## AgC₂Nb₄ in Cmcm, No. 63
r²SCAN results
energy of formation: -0.33 eV/atom

## Li₁₅Sn₄ in I4̄3d, No. 220, (110) surface plane
r²SCAN results
remark: on the second side of (110), with the saddle 0.94 eV below the gas
barrier to splitting gaseous H2O in r2SCAN: 0.00 eV

## ordered Mg₀.₈₇₅Cd₀.₁₂₅ in P6̄m2, No. 187
r²SCAN results
energy of formation: -0.03 eV/atom

## uzonite (As₄S₅), point defect Fᵢ
the study of a defect in DD-RSH-CAM (on r2SCAN+rVV10's structures) results
defect's donor level by DD-RSH-CAM, below the conduction-band bottom: 1.49 eV
defect's acceptor level by DD-RSH-CAM, above the valence-band top: 1.46 eV
defect's deepest level by DD-RSH-CAM, from the nearer band edge: 1.46 eV

## AgCd2AlS4 in I-42m
HSE results
calculated least direct gap: 2.54 eV

## La₁₇O₃₆Sc₆Tm in P1, No. 1
HSE results
remark: 4f levels left out
calculated band gap: 5.62 eV

## CaGe₂Rh₂ in I4/mmm, No. 139
r²SCAN results
volume: 17.9 Å³/atom

## Ge₅Mn₁₂ in I4/m, No. 87
r²SCAN results
density: 6.38 g/cm³
energy above competing phases: 45 meV/atom
cohesive energy: 3.55 eV/atom
states at Fermi level: 0.59 per eV per atom